At the PBEsol level, Mg3InSc4Ni2 (space group Amm2) (remark: doubtful: the cell and its end members may not have kept one structure) shows a formation energy referenced to the I4/mmm phases of Mg2Sc2Ni and In2Sc2Ni of -49.86 meV/atom.